First-principles data

- amorphous In-Zn oxide (In:Zn = 1:3), Zn atom (bonded to 4 O; to 5 O without the defect; 2.11 Å from the defect) at an O vacancy holding two H (charge +2; as one H on metal and a hydroxyl; the missing O was bonded to 2 In and 2 Zn; nearest metals Zn at 1.8 Å, Zn at 2.3 Å, In at 2.5 Å, In at 2.6 Å and Zn at 2.8 Å): r²SCAN (remark: such values missed their lab check; a learned potential made the glass) ⁶⁷Zn NQCC (C_Q) 35.7 MHz, asymmetry parameter of the nuclear quadrupole interaction 0.60
- amorphous In-Ga-Zn oxide (In:Ga:Zn = 5:1:6), Zn atom (bonded to 4 O; 3.70 Å from the defect) at an O vacancy (charge 0; the missing O was bonded to 2 In and 2 Zn; nearest metals In at 1.4 Å, Zn at 2.2 Å, Zn at 2.6 Å, Zn at 2.6 Å and In at 2.7 Å): r²SCAN (remark: such values missed their lab check; a learned potential made the glass) ⁶⁷Zn NQCC (C_Q) 14.9 MHz, asymmetry parameter of the nuclear quadrupole interaction 0.39